DFT results

CaHf2N3 in P63/mmc, No. 194, wavelength: 633, thickness: 10 by DFT (PBEsol) -> minimum plasma energy over polarizations 3.38 eV, reflectance (633 nm) 28 %, LSPR quality factor −ε′/ε″ (λ = 633 nm) 0.00, CIE 1976 lightness (L*) 47, a* (+ red, − green) 24, b* (yellowness/blueness) -14
Na2Li2Cu4S5 in R-3m, wavelength: 800, thickness: 10 by r2SCAN meta-GGA -> minimum plasma energy over polarizations 0.39 eV, intermediate-to-maximum principal plasma frequency ratio 1, transparency bandwidth above the lowest plasmon energy 1.40 eV, reflectance (800 nm) 56 %, LSPR quality factor −ε′/ε″ (λ = 800 nm) 0.63, CIE 1976 lightness (L*) 37
LiZnGe in P4/nmm, wavelength: 633, thickness: 10 by DFT (PBEsol) -> minimum plasma energy over polarizations 3.72 eV, transparency bandwidth above the lowest plasmon energy 0.00 eV, reflectance (633 nm) 60 %, LSPR quality factor −ε′/ε″ (λ = 633 nm) 0.20, CIE 1976 lightness (L*) 68, a* (+ red, − green) 18
MgPdAs in F-43m, No. 216 by r2SCAN meta-GGA -> minimum plasma energy over polarizations 5.93 eV, solar absorption efficiency of a flat surface 40 %, LSPR quality factor −ε′/ε″ (λ = 633 nm) 1.47, reflectance (633 nm) 62 %, visible light transmittance of a film 10 nm thick 78 %
MgPt4Al4 in P4/m, No. 83, wavelength: 633, thickness: 10 by DFT (PBE) -> minimum plasma energy over polarizations 4.70 eV, reflectance (633 nm) 54 %, LSPR quality factor −ε′/ε″ (λ = 633 nm) 0.38, CIE 1976 lightness (L*) 78, a* (+ red, − green) 0.00, b* (yellowness/blueness) 2
Li2AuAl3 in P3m1, wavelength: 300, thickness: 10 by DFT (PBEsol) -> minimum plasma energy over polarizations 5.46 eV, intermediate-to-maximum principal plasma frequency ratio 1, reflectance (300 nm) 72 %, LSPR quality factor −ε′/ε″ (λ = 300 nm) 1.58, CIE 1976 lightness (L*) 88, a* (+ red, − green) -2
YScCo4Ge2Si2 in P4/mmm, No. 123 by r2SCAN meta-GGA -> minimum plasma energy over polarizations 3.24 eV, intermediate-to-maximum principal plasma frequency ratio 0.71
CaCdSn2 in P4/mmm, wavelength: 532, thickness: 10 by DFT (PBEsol) -> minimum plasma energy over polarizations 6.96 eV, reflectance (532 nm) 73 %, LSPR quality factor −ε′/ε″ (λ = 532 nm) 1.17, CIE 1976 lightness (L*) 89, a* (+ red, − green) 1, b* (yellowness/blueness) 3
AuIr2S4 in P2/m, No. 10 by r2SCAN meta-GGA -> minimum plasma energy over polarizations 1.19 eV, solar absorption efficiency of a flat surface 71 %, visible light transmittance of a film 200 nm thick 10 %, intermediate-to-maximum principal plasma frequency ratio 0.82
Li2AgSn2 in I41/amd, No. 141, wavelength: 633, thickness: 10 by DFT (PBEsol) -> minimum plasma energy over polarizations 3.95 eV, intermediate-to-maximum principal plasma frequency ratio 1, reflectance (633 nm) 38 %, LSPR quality factor −ε′/ε″ (λ = 633 nm) 0.00, CIE 1976 lightness (L*) 69, a* (+ red, − green) 0.00
LiMgPd2Sb2 in P-4m2, No. 115 by r2SCAN meta-GGA -> minimum plasma energy over polarizations 6.47 eV, solar absorption efficiency of a flat surface 26 %, LSPR quality factor −ε′/ε″ (λ = 633 nm) 4.13, reflectance (633 nm) 86 %, visible light transmittance of a film 10 nm thick 78 %
BaSr3As2 in P-3m1, No. 164 by r2SCAN meta-GGA -> minimum plasma energy over polarizations 0.92 eV, solar absorption efficiency of a flat surface 74 %, visible light transmittance of a film 200 nm thick 1 %
Rb2C6H in P-3m1, No. 164 by r2SCAN+rVV10 -> minimum plasma energy over polarizations 0.87 eV, solar absorption efficiency of a flat surface 49 %, LSPR quality factor −ε′/ε″ (λ = 1064 nm) 2.91, reflectance (1064 nm) 69 %, visible light transmittance of a film 10 nm thick 94 %, difference in %R between polarizations (λ = 1064 nm) 71 points
Ba2HfNbO6 in P4/mmm by r2SCAN+rVV10 -> minimum plasma energy over polarizations 2.05 eV, solar absorption efficiency of a flat surface 75 %, LSPR quality factor −ε′/ε″ (λ = 633 nm) 0.00, reflectance (633 nm) 14 %, visible light transmittance of a film 10 nm thick 76 %
MgTaN2 in P63/mmc by r2SCAN meta-GGA -> minimum plasma energy over polarizations 1.70 eV, solar absorption efficiency of a flat surface 60 %, visible light transmittance of a film 200 nm thick 19 %, intermediate-to-maximum principal plasma frequency ratio 1
NaW2O2Br6 in Immm, No. 71 by r2SCAN meta-GGA -> minimum plasma energy over polarizations 0.06 eV, solar absorption efficiency of a flat surface 73 %, LSPR quality factor −ε′/ε″ (λ = 633 nm) 0.00, reflectance (633 nm) 22 %, visible light transmittance of a film 10 nm thick 68 %